With DD-RSH-CAM, we obtain for a substitutional C impurity at the Zr site (CZr) in orthorhombic zirconium dioxide (ZrO2) (space group No. 29) a r_min(C–O), charge state q = +4 of 1.22 Å, an off-center displacement of C (charge state +4) of 1.17 Å, a r_min(C–O), charge state q = +3 of 1.26 Å, an off-center displacement of C (charge state +3) of 1.32 Å, a r_min(C–O), charge state q = +2 of 1.26 Å and an off-center displacement of C (charge state +2) of 1.34 Å.